Computed values

* Rh(CH₂CHCH₂)₃* → Rh(CH₂CHCH₂)₂(CH₂CHCH)* + H* on Al/Rh-terminated RhAl(110): rev-vdW-DF2 (remark: this method puts whole depositions too far uphill) energy of reaction with all species adsorbed separately -1.66 eV
* gas-phase dissociative electron attachment e⁻ + GaH(OtBu) → GaH⁻ + OtBu: CCSD(T)//ωB97X-D3(BJ) (remark: not checked against measurements) 0 K thermochemical threshold energy 2.37 eV
* T-phase (P42/nmc) HfO₂ (112) film with 16 layers of metal ions and vacuum on both sides, clean slab with symmetry constraints, indexed to a 3.6 × 3.6 × 5.2 Å bulk cell: r2SCAN+rVV10 (remark: not checked against measurements; keeps its phase only while its symmetry is held; the k-mesh can miss a band edge) electron affinity from the bulk CBM, averaged over both surfaces 0.96 eV
* an O vacancy near the interface of amorphous HfO2 on amorphous In3GaZn2O8, 6.4 Å into the amorphous In3GaZn2O8 from interface 1, at a site bonded to 1 Ga + 2 In + 1 Zn, Fermi level at the VBM of amorphous In3GaZn2O8, against O2 molecules: HSE06 (remark: one site in one model; not checked against measurements) E_f (q = 0) 3.45 eV
* rhombohedral aluminum carbide: optB88-vdW//rev-vdW-DF2 (remark: not checked against measurements) enthalpy of formation at 298 K (harmonic approximation) -0.266 eV/atom
* homogeneous gas reaction in which RhCl(PF₃) oxidatively adds SiH₄ to afford RhH(SiH₃)Cl(PF₃): r2SCAN-D4//ωB97X-D3(BJ) (remark: the same calculation in ωB97M-V missed its lab check on activation energies) enthalpy of the transition state at 298 K relative to the separated reactants for step 2 of 2 on the triplet pathway -5.9 kJ mol⁻¹
* hydrogenated amorphous silicon nitride (SiN:H) with 20% H (modelled as Si44N62H26), reaction Si-H + HF → Si-F + H2 of one molecule with one Si-H bond, at one 1.47 Å bond picked as typical, with the attacked Si bonded to H at 1.47, N at 1.72, N at 1.75 and N at 1.85 Å, and the leaving H to 1 Si, before the molecule comes: r2SCAN+rVV10 (remark: the glass is a bond-switching model) Bader atomic charge Q of the attacked silicon centre 2.96 e, q_Bader(leaving H) -0.66 e
* (224̄9)[11̄00] STGB in hcp Ru: r2SCAN radius of the largest sphere that contains no nucleus 2.23 Å
* clean tungsten (110) surface, reaction SiMe2(nOct)(NMe2) → SiC11H26N* + CH3* (SiMe2(nOct)(NMe2) = (dimethylamino)dimethyl(octyl)silane), cell footprint 1.48 nm²: r2SCAN+rVV10 (remark: not checked against measurements) ΔE, separated reactants → adsorbed products, annealed surface -3.45 eV
* gas-phase ion-pair formation e⁻ + SiH(OMe)2 → Si(OMe)2⁺ + H⁻ + e⁻: r2SCAN-D4//ωB97X-D3(BJ) (remark: not checked against measurements) 0 K thermochemical threshold energy 9.52 eV
* Gd in place of Hf paired with a vacancy of O at the 180° domain wall on (010) in polar orthorhombic (Pca21) Hf0.5Zr0.5O2, with the tetragonal pattern reversed and the polar layers in register, which is locally Pbca, cations ordered in planes that alternate along c, charge +1, defect at (0, 0, 0) and (0.25, -0.25, 0.25) of the non-polar parent's cell, 3-fold O site, one defect per 53 Å² of wall: r2SCAN on r2SCAN+rVV10 geometries (remark: not checked against measurements; uncorrected for its images' field, which can attract the wall) binding energy between defect and domain wall, E_b > 0 for attraction 0.049 eV, abs(E_domain 1 − E_domain 2) of the defect 0.000 eV
* layered hexagonal AlN doped with 16.7 cat% La, held flat, pinned to the wurtzite polymorph's (0001) surface mesh, biaxial in-plane strain of -2%, cation disorder from a single Al₄₀La₈N₄₈ SQS: HSE06 on r2SCAN+rVV10 geometries (remark: this method missed its lab check) theoretical VBM–CBM gap (counting any defect levels) 2.6 eV
* missing O atom near the interface of amorphous HfO₂ with amorphous InGa₃Zn₂O₈, distance to interface 2 = 6.3 Å, in a-InGa₃Zn₂O₈, nearest neighbors 3 × Ga, 1 × Zn: HSE06 (remark: one site in one model) integrated spin density in charge state +2 0.00 μ_B, d_min(Ga-Zn) across the vacancy, q = +2 3.01 Å
* the gas-phase ion-pair formation e⁻ + AlH(NCO) → Al(NCO)⁺ + H⁻ + e⁻: ωB97M-V//ωB97X-D3(BJ) (remark: not checked against measurements) 0 K thermochemical threshold energy 9.84 eV
* m-ZrO₂ (111) slab in vacuum (P21/c, 3 cation layers), with 4 adsorbed H₂O per face in a 49 Å² surface unit cell: PBEsol on r2SCAN+rVV10 geometries (remark: not checked against measurements; sensitive to the arrangement of H) magnitude of the vacuum-level offset between the two faces 0.00 eV
* wurtzite aluminum nitride (P6₃mc, hexagonal), Se substitutional on N (Se_{N}), direction-averaged, defect charge -1, carrier-phonon scattering not included: HSE06 (partly with r2SCAN force constants) + T-matrix and Boltzmann transport (remark: the same calculation in r2SCAN missed its lab check on dopants that give free carriers; the defect's scattering is probably a little low) lattice contribution to the thermal conductivity at room temperature with 1 × 10¹⁷ defects per cm³ 338 W/m-K, lattice component of the thermal conductivity at room temperature with 1 × 10¹⁸ defects per cm³ 325 W/m-K, κ_lat(300 K) at a defect concentration of 1×10¹⁹ cm⁻³ 251 W/m-K, phonon thermal conductivity at room temperature and a defect density of 1 × 10²⁰ cm⁻³ 114 W/m-K, k_L (300 K, defect conc. 1e21 cm⁻³) 37.3 W/m-K